Calculated properties

We ran PBE on ordered Sr0.5Ca0.5ZrNb2O8 in C2, no. 5 and found that its mean distance from Ca to its 8 nearest neighbours is 2.416 Å and its mean distance from Sr to its 8 nearest neighbours is 2.487 Å.